DFT results

HSE predicts that the Co_Ga defect in hexagonal GaN (charge +1, spin 5/2, about C3v symmetry, nucleus: Ga with 4 N at 1.94 to 1.95 Å, 4.51 Å from the atom with the most spin, mean of 3 alike) (remark: the isotropic part lacks core polarization) has a smallest-magnitude principal value of the ⁶⁹Ga hyperfine tensor of -0.40 MHz, an intermediate-magnitude principal value of the ⁶⁹Ga hyperfine tensor of -0.90 MHz and a largest-magnitude principal value of the ⁶⁹Ga hyperfine tensor of -0.94 MHz.